Calculated properties

| formula | space group | system | theory | result |
|---|---|---|---|---|
| Si2CGe | P-4m2 | pressurized to 7.5 GPa | HSE06 | DOS within ~0.2 eV of EF 0.109 states/eV per atom |
| BaSr3Zn2 intermetallic | P4mm | uniaxial [001] strain of -1% | HSE06 | DOS within ~0.2 eV of EF 0.846 states/eV per atom; strain energy Es 0.432 meV/atom; uniaxial tensile stress (negative in compression) -0.285 GPa |
| Hf2MoVN2 (hafnium molybdenum vanadium nitride) | Pm | - | HSE06 | DOS within ~0.2 eV of EF 0.404 states/eV per atom |
| TaW5 | Cmmm | -1.2% uniaxial strain along [001] | r2SCAN | DOS within ~0.2 eV of EF 0.338 states/eV per atom; strain energy Es 2.564 meV/atom; uniaxial tensile stress (negative in compression) -4.286 GPa |
| Sr2CuZnO4 | P4/mmm | -1% biaxial strain in the (001) plane | LDA | DOS within ~0.2 eV of EF 0.083 states/eV per atom |
| La2PtNiZn4 intermetallic | Amm2 | - | MS0 | DOS within ~0.2 eV of EF 0.450 states/eV per atom |
| Sn3CSi2 | Imm2 | - | PBEsol | DOS within ~0.2 eV of EF 0.281 states/eV per atom |
| Nb3Pt2 intermetallic | I4/mmm | - | PBEsol | DOS within ~0.2 eV of EF 0.701 states/eV per atom; shear modulus (VRH average) 77.25 GPa; Hill-averaged Young's modulus 209.2 GPa; elastic tensor component C11 426.4 GPa; elastic tensor component C12 113.3 GPa; elastic tensor component C13 162.0 GPa |